Simulation summary

Na$_5$Hg$_2$ (#72) by PBE → magnetic moment per atom 0.00 μB/atom
NiGeP$_2$ (#71) by PBE → magnetic moment per atom 0.00 μB/atom
Ca$_2$Ni$_3$B$_6$ (#65) by PBE → magnetic moment per atom 0.00 μB/atom
rock salt VN (#225) by r2SCAN → magnetic moment per atom 0.00 μB/atom
Cr$_2$TaO$_6$ (#60) by r2SCAN+U+rVV10 → magnetic moment per atom 0.56 μB/atom
NaIO$_3$ (#62) by r2SCAN+rVV10 → magnetic moment per atom 0.00 μB/atom
CeFeB$_4$ (#65) by r2SCAN → magnetic moment per atom 0.00 μB/atom
Ba$_2$CeMoO$_6$ (#128) by r2SCAN+U → magnetic moment per atom 0.00 μB/atom
Tl$_2$CaSnTe$_4$ (#121) by r2SCAN+rVV10 → magnetic moment per atom 0.00 μB/atom
RbClO$_4$ (#141) by PBE → magnetic moment per atom 0.00 μB/atom
LiSbO$_3$ (#148) by r2SCAN → magnetic moment per atom 0.00 μB/atom
K$_2$BeSiO$_4$ (#82) by r2SCAN → magnetic moment per atom 0.00 μB/atom
MnAlSi (#43) by PBE → magnetic moment per atom 0.00 μB/atom
Ca$_6$MgAg$_2$ (#71) by r2SCAN → magnetic moment per atom 0.00 μB/atom
LiAlF$_4$ (#14) by HSE06 → magnetic moment per atom 0.00 μB/atom
CsAlGeSi4 (P42/mmc) by r2SCAN → magnetic moment per atom 0.00 μB/atom
LaScAl$_2$O$_6$ (#15) by PBE → magnetic moment per atom 0.00 μB/atom
RbCo$_2$O$_3$ (#9) by r2SCAN+U → magnetic moment per atom 0.17 μB/atom
Ti4P3 (I-43d) by r2SCAN → magnetic moment per atom 0.00 μB/atom
ZnCo$_3$S$_4$ (#121) by r2SCAN → magnetic moment per atom 0.00 μB/atom
LaAc2MnO (P4/mmm) by r2SCAN (remark: the magnetic order is undecided) → magnetic moment per atom 0.78 μB/atom
Co2TiO4 (P4122) by r2SCAN+U+rVV10 → magnetic moment per atom 0.00 μB/atom
YSi (#62) by r2SCAN → magnetic moment per atom 0.00 μB/atom
Fe$_3$Co$_4$Ge (#229) by r2SCAN → magnetic moment per atom 1.96 μB/atom
Cs$_6$PtI (#225) by r2SCAN → magnetic moment per atom 0.00 μB/atom
Sc3B5C (Cmcm) by r2SCAN → magnetic moment per atom 0.00 μB/atom
Ra2PbFeO6 (I4mm) by r2SCAN → magnetic moment per atom 0.00 μB/atom
KNa2Cu3P2 (R-3m) by HSEsol → magnetic moment per atom 0.00 μB/atom
Rb$_2$KBF$_6$ (#225) by HSE06 → magnetic moment per atom 0.00 μB/atom
Ca$_2$MgSi$_2$O$_7$ (#15) by r2SCAN → magnetic moment per atom 0.00 μB/atom
rock salt EuO by r2SCAN+rVV10 → magnetic moment per atom 3.48 μB/atom; vs observed: saturation moment per atom = 3.5 μB (cubic)
Mg2VF6 (P42/mnm) by r2SCAN+U (remark: the magnetic order is undecided) → magnetic moment per atom 0.33 μB/atom